DFT results

Al5As3Se3 in Cm / r2SCAN+rVV10 / magnetization M 0.0 μB/atom